First-principles data

* Al2 Ir3 Ti3 (P4/mmm): r²SCAN (remark: the magnetic order is undecided) maximum atomic magnetic moment μ$_{max}$ 0.57 μ_B, magnetic polarization J 0.05 T, absolute value of the spin polarization at E$_F$ 5 %, energy change from FM to the most stable non-FM ordering -3 meV per magnetic atom
* Bi1 Ni6 Y12 (Im$\bar{3}$): r²SCAN (remark: the magnetic order is undecided) maximum atomic magnetic moment μ$_{max}$ 0.06 μ_B, magnetic polarization J 0.03 T, absolute value of the spin polarization at E$_F$ 20 %